Computed values

hydroxylated α-cristobalite SiO<sub>2</sub>(101) (single silanols, 4.9 OH/nm²), reaction O-H* + Ta(NtBu)(NEtMe)3 → O-Ta(NtBu)(NEtMe)2* + HNEtMe (first ligand exchange), periodic cell with a 1.63 nm² cross section by r2SCAN+rVV10 → position of the slab's highest filled level on the vacuum scale prior to the reaction step -8.31 eV, lowest unoccupied eigenvalue of the slab prior to the step (E<sub>vac</sub> = 0) -1.60 eV, post-reaction HOMO level of the slab relative to E<sub>vac</sub> (any gaseous by-product removed) -5.51 eV, lowest unoccupied eigenvalue of the final-state slab (E<sub>vac</sub> = 0, any gas-phase product removed) -1.05 eV
(111) surface of germanium with every outermost atom terminated by a single hydrogen atom, etch step (*Ge)SiH2Cl + H2O(g) → *GeH + SiH2Cl(OH)(g) (H2O breaking the last Si-Ge back bond), periodic slab with a lateral area of 1.25 nm² by r2SCAN+rVV10 (remark: its k-points omit Γ, so the gap may be too wide) → vacuum-referenced highest occupied eigenvalue of the slab prior to the step -4.82 eV, vacuum-referenced lowest unoccupied eigenvalue of the slab prior to the step -3.33 eV, E<sub>HOMO</sub> of the reacted slab (E<sub>vac</sub> = 0, any gas product removed) -4.69 eV
AlN(10-10), otherwise clean, reaction OH* + H* → O* + H2(g) (elimination from an adsorbed fragment; the group's H leaves with the other site's H, and its O atom bonds to that site) at two bonded surface atoms (Al-OH and N-H), periodic cell with a 1.23 nm² cross section by r2SCAN+rVV10 (remark: its k-points omit Γ, so the gap may be too wide) → position of the slab's highest filled level on the vacuum scale prior to the reaction step -6.06 eV, lowest unoccupied eigenvalue of the slab prior to the step (E<sub>vac</sub> = 0) -2.61 eV, post-reaction HOMO level of the slab relative to E<sub>vac</sub> (any gaseous by-product removed) -5.90 eV, lowest unoccupied eigenvalue of the final-state slab (E<sub>vac</sub> = 0, any gas-phase product removed) -2.66 eV
α-Al<sub>2</sub>O<sub>3</sub>(0001) hydroxylated to 15.3 bridging OH/nm², reaction O-H* + O-Zr(NEtMe)3* → (O)2Zr(NEtMe)2* + HNEtMe (later ligand exchange; following O-H* + Zr(NEtMe)4 → O-Zr(NEtMe)3* + HNEtMe; the grafted Zr is bonded to one O and two OH of the surface), periodic cell with a 1.37 nm² cross section by r2SCAN+rVV10 → position of the slab's highest filled level on the vacuum scale prior to the reaction step -4.56 eV, lowest unoccupied eigenvalue of the slab prior to the step (E<sub>vac</sub> = 0) -0.84 eV, outward dipole moment of the cell at the transition state relative to the unreacted surface 0.10 e Å
clean In<sub>0.5</sub>Ga<sub>0.5</sub>As(110) surface, etch step *GaBr2 + HBr(g) → *GaBr2-Br + H (on 1 As), where Br is shared with In (HBr splitting its H-Br bond; once the site has reacted with 2 HBr), periodic slab with a lateral area of 1.46 nm² by r2SCAN+rVV10 (remark: its k-points omit Γ, so the gap may be too wide; the alloy is an ordered stand-in) → vacuum-referenced highest occupied eigenvalue of the slab prior to the step -5.67 eV, vacuum-referenced lowest unoccupied eigenvalue of the slab prior to the step -4.07 eV
non-crystalline Si<sub>2</sub>N<sub>2</sub>O with functional groups at areal densities of 1.7 nm⁻² (NH<sub>2</sub>), 3.4 nm⁻² (OH) and 3.4 nm⁻² (NH), etch step (*N)(*O)2Si(NH2) + HF(g) → (*N)(*O)SiF(NH2) + *OH (HF breaking the Si-O back bond), Si site with initial bond lengths Si-O 1.63, 1.64 Å and Si-N 1.71, 1.72 Å, breaking the 1.63 Å bond, 1.18 nm² cell by r2SCAN+rVV10 (remark: one patch of a glass that a learned potential made; one site of one small amorphous model; the surface is metastable, as it has a lower form) → vacuum-referenced highest occupied eigenvalue of the slab prior to the step -5.58 eV, vacuum-referenced lowest unoccupied eigenvalue of the slab prior to the step -1.15 eV
hydroxylated monoclinic ZrO<sub>2</sub>(-111) surface bearing 4.5 bridging OH per nm², reaction O-Ti(NMe2)3* + H2O → O-Ti(NMe2)2(OH)* + HNMe2 (co-reactant's ligand exchange; following O-H* + Ti(NMe2)4 → O-Ti(NMe2)3* + HNMe2; the grafted Ti is bonded to two O of the surface), periodic cell with a 1.33 nm² cross section by r2SCAN+rVV10 → position of the slab's highest filled level on the vacuum scale prior to the reaction step -4.98 eV, lowest unoccupied eigenvalue of the slab prior to the step (E<sub>vac</sub> = 0) -1.93 eV, outward dipole moment of the cell at the transition state relative to the unreacted surface 0.07 e Å
(100)-oriented Si<sub>0.5</sub>Ge<sub>0.5</sub> with a 2×1 surface whose dimer atoms each carry one H, etch step (*Ge)(*Si)(*SiH)GeH + HF(g) → (*Si)(*SiH)GeHF + *GeH (HF breaking the Ge-Ge back bond), Ge with H at 1.54 Å, Si at 2.40 and 2.46 Å and Ge at 2.44 Å in the initial state, 2.44 Å bond ruptured, 1.22 nm² per cell by r2SCAN+rVV10 (remark: its k-points omit Γ, so the gap may be too wide; one random arrangement of the alloy) → vacuum-referenced highest occupied eigenvalue of the slab prior to the step -5.06 eV, vacuum-referenced lowest unoccupied eigenvalue of the slab prior to the step -3.38 eV
clean MgO(100) surface, etch step NF3(g) → F (on 1 Mg) + NF2 (on 3 Mg and 1 O), with the surface's O-Mg and Mg-O parted (NF3 breaking its N-F bond), periodic slab with a lateral area of 1.41 nm² by r2SCAN+rVV10 → vacuum-referenced highest occupied eigenvalue of the slab prior to the step -5.47 eV, vacuum-referenced lowest unoccupied eigenvalue of the slab prior to the step -1.40 eV, outward dipole moment of the cell at the TS relative to the unreacted surface -0.39 e Å
4H-SiC(11-20) (rest of the surface covered with H), reaction SiH2Cl* + H* → SiH2* + HCl(g) (elimination from an adsorbed fragment; the group's Cl leaves with the other site's H) at two bonded surface atoms (Si-SiH2Cl and C-H), periodic cell with a 1.07 nm² cross section by r2SCAN+rVV10 (remark: its k-points omit Γ, so the gap may be too wide; the reference surface relaxed to a lower form) → position of the slab's highest filled level on the vacuum scale prior to the reaction step -5.94 eV, lowest unoccupied eigenvalue of the slab prior to the step (E<sub>vac</sub> = 0) -2.04 eV, post-reaction HOMO level of the slab relative to E<sub>vac</sub> (any gaseous by-product removed) -5.31 eV